Calculated properties

According to PBE0-D3(BJ)/SMD//B3LYP-D4, the aqueous cleavage of the Ge-Ge bond of GeH(GeH3)2-GeH3 (a cluster model of germanium) by water (helped by H3PO4) (3 further explicit waters, etchant at 1 mol/L, direct path with no adduct) (remark: this method missed its lab check; rough, as its top isn't a saddle; ωB97M-V's barriers for Ge and SiGe are far above those from measured etch rates) has a largest free energy barrier at 25 °C measured from the reactants or any preceding minimum of 187.4 kJ mol⁻¹ and a log10 of the Eyring rate constant per bond (s⁻¹) at 25 °C and 1 M etchant of -20.0.
At the HSE06 ΔSCF on r2SCAN geometries level, a pair made of Mg on the Ga site and Be at an interstitial site ($\mathrm{Mg_{Ga}}$–$\mathrm{Be_{i}}$) in alpha-GaN (charge +1, atom: Mg with 4 N at 1.95 to 2.11 Å and 1 Be at 2.26 Å, part of the defect) (remark: such values missed their lab check, which had only other elements; the frozen core may make Mg's shifts 10 to 20% too large) shows a Mg 2p XPS chemical shift vs. Mg on the Ga site (q = -1) of 1.32 eV.
According to r2SCAN-D4/SMD//B3LYP-D4, rupture of the silicon–carbon bond of the low-k organosilicate model compound Si(OH)$_{3}$-CH$_{3}$ by the HF$_{2}$⁻ anion in an aqueous medium (4 additional explicit water molecules, 1 M etchant, direct pathway without an adduct, not the lowest path found) (remark: this method missed its lab check) has a largest free energy barrier at 25 °C measured from the reactants or any preceding minimum of 145.7 kJ mol⁻¹.
According to DFT-PBEsol, N on the O site ($\mathrm{N_{O}}$) in bixbyite In$_{2}$O$_{3}$ (net charge -1 e) has a minimum principal value of the onsite force-constant tensor Φ$_{ii}$ of the nitrogen atom of 12.3 eV/Å², an intermediate principal value of the onsite force-constant tensor Φ$_{ii}$ of the nitrogen atom of 13.3 eV/Å² and a N self-force constant along the stiffest principal axis of 21.2 eV/Å².
At the DFT-r2SCAN level, polar orthorhombic (Pca21) HfO$_{2}$ with Sc on 12.5% of the cation sites and Mo on 6.25% of the cation sites (mechanically free, single Hf$_{26}$Sc$_{4}$Mo$_{2}$O$_{64}$ SQS, monodomain, long axis as 1, polarization as 3, sign of P taken from the fluorite reference) (remark: not checked against measurements) shows a C$_{44}$ of 87 GPa, a C$_{55}$ of 72 GPa and a C$_{66}$ of 115 GPa.
According to DFT-r2SCAN, a single Al interstitial in low-density amorphous SiO$_{2}$ (charge state q = 0, arithmetic mean over cells) (remark: the glass is a bond-switching model; a saddle is unconfirmed) has a q$_{Bader}$(Al) at the migration saddle of 1.20 e and a transition-state strain energy of the glass matrix for migration of 3.83 eV.
According to ωB97M-V/C-PCM//B3LYP-D4, In–N bond cleavage in In(OH)$_{2}$(H$_{2}$O)-NHIn(OH)$_{2}$(H$_{2}$O) (a cluster model of InN) by HF together with H$_{3}$O⁺ in aqueous solution (extra explicit H2O: 3, etchant: 1 mol/L, preassociated, pathway: metal binds incoming ligand first) (remark: this method missed its lab check; the change with temperature is unreliable; the metal has fewer neighbors than in many solids, so may react far more easily than its film; the metal may hold too few waters; ωB97M-V's barriers on metals are below measured ones; forms with a further bridge, which can be much lower, were left out) has a log10 k (Eyring, per bond, k in s⁻¹, 80 °C, 1 M preassociated etchant) of -1.4.
At the r2SCAN-D4/SMD//B3LYP-D4 with no outer waters level, the reaction [Cu(NH$_{2}$OH)$_{2}$(H$_{2}$O)$_{4}$]²⁺ + NH$_{2}$OH ⇌ [Cu(NH$_{2}$OH)$_{3}$(H$_{2}$O)$_{3}$]²⁺ + H$_{2}$O in aqueous solution (ligand, in any protonation state: hydroxylamine) (remark: the same calculation in ωB97M-V/SMD missed its lab check; the method's mean absolute error on like measurements is 10.1 log units) shows a log10 of the association constant at 25 °C of 3.8.
According to r2SCAN on HSE06 geometries, a pair made of S on the O site and Sn on the Hf site ($\mathrm{S_{O}}$–$\mathrm{Sn_{Hf}}$) in m-HfO$_{2}$ (charge -1, spin 1/2, on the O site with 3 Hf at a mean 2.08 Å, about C1 symmetry, nucleus: O with 3 Hf at 2.07 to 2.12 Å, 5.01 Å from the atom with the most spin) (remark: this charge is never the stable one; the sign means little, as η is near 1) has a ¹⁷O nuclear quadrupole coupling e²Qq/h of 1.17 MHz.
According to r2SCAN+rVV10 on rev-vdW-DF2 geometries, an ordered monolayer of the silanetriol C6H3F5O3Si (O-H* + R-Si(OH)3 → O-Si(OH)2R* + H2O, R = pentafluorophenyl) on (0001)-oriented alpha-quartz SiO$_{2}$ substrate with 9.7 geminal surface hydroxyls per nm² (remark: this kind of calculation missed its lab check; the silanes aren't cross-linked; at one density or more, includes a rearrangement of the surface) has a coverage Γ with the lowest energy per adsorbed molecule (2.44 or 3.25) of 2.44 molecules/nm².
At the DD-RSH-CAM level, C on Ge's site in Ge4SeS3 (space group P-1) (an ordered alloy, on the 2i site with 2 S + 1 Se neighbours at a mean 2.47 Å) shows a nearest-neighbour C–S distance, charge state -1 of 1.71 Å, an off-center displacement of C (charge state -1) of 1.49 Å, a nearest-neighbour C–S distance, charge state -2 of 1.72 Å and an off-center displacement of C (charge state -2) of 1.36 Å.
At the DFT-r2SCAN level, polar orthorhombic (Pca21) Hf0.5Zr0.5O2 with Al on 12.5% of the cation sites and Mo on 6.25% of the cation sites (stress-free, one quasi-random Hf13Zr13Al4Mo2O64 cell, single domain, axis 1 the long one and 3 along the polarization as counted from fluorite) (remark: not checked against measurements) shows a C$_{11}$ of 159 GPa, a C$_{22}$ of 345 GPa, a C$_{33}$ of 344 GPa, a C$_{23}$ of 115 GPa, a C$_{13}$ of 31 GPa and a C$_{12}$ of 82 GPa.